Au5Ca6 (space group Immm, orthorhombic)
functional: DFT (r2SCAN)
total magnetic moment per atom: 0.00 μB/atom

wurtzite-stannite MgCu2SiS4
functional: DFT (r2SCAN)
total magnetic moment per atom: 0.00 μB/atom

Sn2Cr15Zn47N64 (space group Cm, monoclinic)
functional: DFT (r2SCAN)
total magnetic moment per atom: 0.00 μB/atom

Cs3Lu3HfO8 (space group P63/m)
functional: DFT (r2SCAN)
total magnetic moment per atom: 0.00 μB/atom

BiSbO3 (space group Pna21, orthorhombic)
functional: DFT (r2SCAN)
total magnetic moment per atom: 0.00 μB/atom

V2LaSr5O7N3 (space group P21, monoclinic)
functional: DFT (r2SCAN)
total magnetic moment per atom: 0.00 μB/atom

SnNbS2 (space group P63/mmc)
functional: DFT (r2SCAN)
total magnetic moment per atom: 0.00 μB/atom

Nb16La7N32 (space group Cm, monoclinic)
functional: DFT (r2SCAN)
total magnetic moment per atom: 0.00 μB/atom

In2Sc4CaS8 (space group Pm, monoclinic)
functional: r2SCAN+rVV10
total magnetic moment per atom: 0.00 μB/atom

CuY2RbS4 (space group Cmcm, orthorhombic)
functional: DFT (r2SCAN)
total magnetic moment per atom: 0.00 μB/atom

Cu4Nb5Si4 (space group I4/m, tetragonal)
functional: DFT (r2SCAN)
total magnetic moment per atom: 0.00 μB/atom

ErPd3Si2 (space group Imma)
functional: DFT (r2SCAN)
remark: 4f moments left out
total magnetic moment per atom: 0.00 μB/atom

Sc15Cs7S24 (space group P-31m, trigonal)
functional: r2SCAN+rVV10
total magnetic moment per atom: 0.00 μB/atom

Cu3Ba (space group P-3, trigonal)
functional: DFT (r2SCAN)
total magnetic moment per atom: 0.00 μB/atom

Th2Pt2PbSn (space group P-4m2)
functional: r2SCAN+rVV10
total magnetic moment per atom: 0.00 μB/atom

Ba3SbTe (space group P3m1)
functional: r2SCAN+rVV10
remark: the magnetic order is undecided
total magnetic moment per atom: 0.20 μB/atom

ScO2H (space group I4/m, tetragonal)
functional: DFT (r2SCAN)
total magnetic moment per atom: 0.00 μB/atom

Sc10Ge6N (space group P-31m, trigonal)
functional: DFT (r2SCAN)
total magnetic moment per atom: 0.00 μB/atom

Ti3CO (space group C2/c, monoclinic)
functional: DFT (r2SCAN)
total magnetic moment per atom: 0.00 μB/atom

IrNi9Ge2 (space group Cmmm, orthorhombic)
functional: DFT (r2SCAN)
total magnetic moment per atom: 0.39 μB/atom

Al2CaSiO6 (space group P21/c, monoclinic)
functional: DFT (r2SCAN)
total magnetic moment per atom: 0.00 μB/atom

Al2Ca2Ge2Te (space group P63mc, hexagonal)
functional: DFT (r2SCAN)
total magnetic moment per atom: 0.00 μB/atom

Pt3NiCo2 (space group Cmmm, orthorhombic)
functional: DFT (r2SCAN)
total magnetic moment per atom: 1.04 μB/atom

Au3Co2Mo3 (space group P2/m, monoclinic)
functional: DFT (r2SCAN)
total magnetic moment per atom: 0.00 μB/atom